r2SCAN+D3(BJ)-ATM predicts that the neutral Cu vacancy in orthorhombic SrYCuS$_{3}$ in Cmcm (relative to the pure elements, supercell of 36 atoms) has a ΔE$_{f}$ of 1.20 eV.

PET-OMAD-S (machine-learned potential) gives the (100) surface of Bi2SSe2 in Pnma (11.5 Å film) a γ$_{surf}$ of 0.15 J/m^2.

r2SCAN gives a (110)-oriented tetragonal Fe$_{3}$Pd$_{5}$ surface in P4/mmm (5.7 Å thick film) a density of electronic states g(E) within roughly 0.2 eV on either side of the Fermi level of 0.660 states/eV per atom and a maximum spin magnetic moment on a single atom of 3.391 Bohr magnetons.

r2SCAN predicts that a neutral B interstitial defect in tetragonal RuIr$_{6}$Ga in P4/mmm (32-atom host supercell) has a density of electronic states g(E) within roughly 0.4 eV on either side of the Fermi level of 0.628 states/eV per atom.

HSE06 predicts that SrCa7 in Fm-3m has a density of electronic states g(E) within roughly 0.4 eV on either side of the Fermi level of 0.930 states/eV per atom.

LDA gives a (010)-oriented orthorhombic MoCS surface in Cmc2$_{1}$ (15.1 Å thick film) (remark: doubtful: it includes the strain energy of another functional's geometry) a γ$_{surf}$ of 1.23 J/m^2.

LDA (VWN) gives rhombohedral HfScZnAl$_{3}$ in R3m a density of electronic states g(E) within roughly 0.4 eV on either side of the Fermi level of 0.636 states/eV per atom.

PBEsol predicts that rhombohedral Ti$_{4}$TaRu$_{3}$Cu$_{2}$ in R3m has a lowest zone-centre optic mode frequency (negative when imaginary) of 79.83 1/cm.

r2SCAN predicts that ZrAuAl in F-43m has a CBM effective mass of 0.41 m₀.

PBEsol gives a (110)-oriented tetragonal V$_{8}$Au surface in I4/mmm (6.3 Å thick film) a γ$_{surf}$ of 3.31 J/m^2.

r2SCAN predicts that Ni5Si3 in P63/mcm has a cell length a of 6.635 Å and a cell parameter along the c axis of 4.665 Å.

r2SCAN predicts that the (010) surface of Sr2MgSb2 in Cmc21 (8.8 Å film) has an electron affinity of 2.05 eV.

HSE06 gives the (100) surface of Cd2ZnSeTe2 in Cmc21 (6.6 Å film) an avg. NN distance r$_{NN}$ of 2.634 Å, a separation of the film's two opposite outermost atomic planes of 4.605 Å and a separation of the closest pair of atoms of 2.569 Å.

Experimentally, undoped Sc2Se3 (Fddd) has a band gap of 2.13 eV. HISS predicts that a Hf-on-Sc substitution (site 3 of 3) in rhombohedral scandium sesquiselenide in R$\bar{3}$ (substituted fraction x = 1/16) has a calculated widest band gap in the vicinity of the Fermi level of 1.306 eV, a calculated gap between the highest occupied and lowest unoccupied levels of 0.834 eV and a maximum spin magnetic moment on a single atom of 0.326 Bohr magnetons.

r2SCAN gives the neutral Ag vacancy (site 1 of 5) in tetragonal Ag$_{5}$Cu$_{4}$ in I4mm (36-atom host supercell) a mean outward displacement of first-shell atoms from the defect site of -0.024 Å and a maximum displacement of a host atom from its unrelaxed position of 0.082 Å.

PBEsol gives a B-on-C substitution (site 2 of 3) in rhombohedral Zr$_{8}$C$_{5}$N$_{3}$ in R$\bar{3}$m (substituted fraction x = 1/10) a ΔE$_{sub}$ of 0.89 eV.

PBEsol gives a (110)-oriented cubic TiNbWAl surface in F$\bar{4}$3m (6.7 Å thick film) a density of electronic states g(E) within roughly 0.2 eV on either side of the Fermi level of 0.798 states/eV per atom.

WC gives a (010)-oriented orthorhombic CaPtGa$_{2}$ surface in Cmcm (5.0 Å thick film) (remark: doubtful: it includes the strain energy of another functional's geometry) a γ$_{surf}$ of 1.10 J/m^2.

LAK predicts that orthorhombic ordered Mg$_{0.25}$Cd$_{0.625}$Hg$_{0.125}$S in Fmm2 (remark: doubtful: it includes the strain energy of another functional's geometry) has a ΔE$_{f}$ of -1.01 eV atom⁻¹.

HSE06 gives monoclinic ordered Cd$_{0.2}$Hg$_{0.2}$Mg$_{0.5}$Zn$_{0.1}$Se in Pm a median energy of optical excitations of 6.142 eV.

PBEsol predicts that a (11$\bar{2}$0)-oriented rhombohedral Mo$_{2}$AlC surface in R3m (6.0 Å thick film) has a work function Φ of 4.00 eV.

PBEsol gives SrMgGa4 in P-6m2 a ΔE$_{f}$ of -0.36 eV atom⁻¹.

BEEF-vdW gives trigonal ordered Hf$_{0.5}$Ti$_{0.5}$S$_{0.25}$Se$_{1.75}$ in P3m1 a density of electronic states g(E) within roughly 0.4 eV on either side of the Fermi level of 0.258 states/eV per atom.

PET-MAD-S 1.6 (machine-learned potential) gives monoclinic Al$_{2}$PN in Cm an isotropic shear modulus μ (Hill approximation) of 73.78 GPa, a Hill Young's modulus E$_{H}$ of 187.2 GPa, a Poisson's ratio (Voigt–Reuss–Hill average) of 0.269, a Vickers hardness H$_{V}$ from an empirical formula of 11.14 GPa, a longitudinal wave velocity of the polycrystalline aggregate of 9.136 km s⁻¹ and a transverse sound velocity v$_{t}$ of the polycrystalline aggregate of 5.138 km s⁻¹.